1. SiH3OCH(CH3)2 adsorbed on Si/Ti-terminated C54-TiSi2(131) (axes a < b < c): rev-vdW-DF2 (remark: some starts fell apart, so it may be short-lived) longest silicon-hydrogen bond length in the adsorbate 1.74 angstrom
2. Si2H6 on CH2CHCH2-covered, Si-terminated NiSi2(111) (CH2CHCH2 coverage 5.2 nm⁻²), 1.15 nm² surface supercell: rev-vdW-DF2 (remark: the surface itself rearranges; the layer rearranges into a lower form than its reference; the search may have missed a lower arrangement of the layer) longest silicon-hydrogen bond length in the adsorbate 1.50 angstrom, adsorbate Si–Si bond length 2.35 angstrom